First-principles data

Task: estimate the r2SCAN+rVV10 result for MgO(100) on Rh2S3(100).
Answer: work of separation (WoS) 0.642 J/m², shortest film–substrate distance 2.60 angstrom and potential step due to the interface dipole -1.17 eV

Task: estimate the r2SCAN+rVV10 result for Li2ZrF6(10-11) on orthorhombic BiVO4(001).
Answer: work of separation (WoS) 0.764 J/m², shortest film–substrate distance 2.05 angstrom and potential step due to the interface dipole 0.710 eV